## pair of neutral Kr and Sr atoms in vacuum, lowest state found, E(AB) − E(A) − E(B)
scalar-relativistic MP2 results
remark: not checked against measurements
interaction energy (1.5 Å apart): 36.36 eV
interaction energy (1.6 Å apart): 26.30 eV
interaction energy (1.8 Å apart): 13.83 eV
interaction energy (2 Å apart): 7.248 eV
interaction energy (2.2 Å apart): 3.800 eV
interaction energy (2.4 Å apart): 2.025 eV

## pair of neutral Be and Re atoms in vacuum, lowest state found, E(AB) − E(A) − E(B)
scalar-relativistic MP2 results
remark: not checked against measurements
interaction energy (0.45 Å apart): 654.1 eV
interaction energy (0.5 Å apart): 476.8 eV
interaction energy (0.6 Å apart): 268.3 eV

## neutral Sr atom interacting with a second neutral Sr atom in vacuum, lowest state found, E(AB) − E(A) − E(B)
scalar-relativistic MP2 results
remark: not checked against measurements
interaction energy (1 Å apart): 209.1 eV
interaction energy (1.1 Å apart): 144.7 eV
interaction energy (1.2 Å apart): 101.8 eV
interaction energy (1.3 Å apart): 71.66 eV
interaction energy (1.4 Å apart): 51.37 eV
interaction energy (1.5 Å apart): 37.52 eV

## pair of neutral N and In atoms in vacuum, lowest state found, E(AB) − E(A) − E(B)
scalar-relativistic LDA results
remark: not checked against measurements
interaction energy (0.15 Å apart): 11201.2 eV
interaction energy (0.2 Å apart): 6530.6 eV
interaction energy (0.25 Å apart): 4057.9 eV
interaction energy (0.3 Å apart): 2652.2 eV
interaction energy (0.35 Å apart): 1821.9 eV
interaction energy (0.4 Å apart): 1305.8 eV

## an isolated pair of neutral Mn and In atoms, lowest electronic state found, relative to the separate atoms
scalar-relativistic Hartree-Fock results
remark: not checked against measurements
interaction energy (2.2 Å apart): 1.985 eV
interaction energy (2.4 Å apart): 0.903 eV
interaction energy (2.6 Å apart): 0.274 eV

## pair of neutral Ge and Mo atoms in vacuum, lowest state found, E(AB) − E(A) − E(B)
scalar-relativistic Hartree-Fock results
remark: not checked against measurements
interaction energy (0.3 Å apart): 8517.5 eV
interaction energy (0.35 Å apart): 5735.0 eV
interaction energy (0.4 Å apart): 3966.9 eV
interaction energy (0.45 Å apart): 2853.2 eV
interaction energy (0.5 Å apart): 2109.5 eV
interaction energy (0.6 Å apart): 1109.9 eV

## pair of neutral C and Ar atoms in vacuum, lowest state found, E(AB) − E(A) − E(B)
scalar-relativistic Hartree-Fock results
remark: not checked against measurements
interaction energy (2.4 Å apart): 0.312 eV

## pair of neutral C and Hg atoms in vacuum, lowest state found, E(AB) − E(A) − E(B)
scalar-relativistic LDA results
remark: not checked against measurements
interaction energy (0.5 Å apart): 768.0 eV
interaction energy (0.6 Å apart): 430.9 eV
interaction energy (0.7 Å apart): 246.2 eV
interaction energy (0.8 Å apart): 144.0 eV
interaction energy (0.9 Å apart): 86.36 eV
interaction energy (1 Å apart): 52.56 eV

## pair of neutral H and Pb atoms in vacuum, lowest state found, E(AB) − E(A) − E(B)
scalar-relativistic CCSD(T) results
remark: not checked against measurements; lacks spin-orbit coupling, which matters here
interaction energy (0.45 Å apart): 199.4 eV
interaction energy (0.5 Å apart): 146.9 eV
interaction energy (0.6 Å apart): 83.41 eV
interaction energy (0.7 Å apart): 49.72 eV
interaction energy (0.8 Å apart): 30.52 eV
interaction energy (0.9 Å apart): 18.68 eV

## pair of neutral C and F atoms in vacuum, lowest state found, E(AB) − E(A) − E(B)
scalar-relativistic Hartree-Fock results
remark: not checked against measurements
interaction energy (0.6 Å apart): 74.44 eV
interaction energy (0.7 Å apart): 35.22 eV
interaction energy (0.8 Å apart): 15.53 eV
interaction energy (0.9 Å apart): 4.990 eV
interaction energy (1 Å apart): -0.237 eV
interaction energy (1.1 Å apart): -2.588 eV

## pair of neutral Be and Br atoms in vacuum, lowest state found, E(AB) − E(A) − E(B)
scalar-relativistic MP2 results
remark: not checked against measurements
interaction energy (0.8 Å apart): 76.87 eV
interaction energy (0.9 Å apart): 50.68 eV
interaction energy (1 Å apart): 32.81 eV
interaction energy (1.1 Å apart): 20.30 eV
interaction energy (1.2 Å apart): 11.65 eV
interaction energy (1.3 Å apart): 5.801 eV

## an isolated pair of neutral Ne and Hf atoms, lowest electronic state found, relative to the separate atoms
scalar-relativistic Hartree-Fock results
remark: not checked against measurements; lacks spin-orbit coupling, which matters here
interaction energy (1.4 Å apart): 14.61 eV
interaction energy (1.5 Å apart): 9.701 eV
interaction energy (1.6 Å apart): 6.545 eV
interaction energy (1.8 Å apart): 3.146 eV
interaction energy (2 Å apart): 1.660 eV
interaction energy (2.2 Å apart): 1.004 eV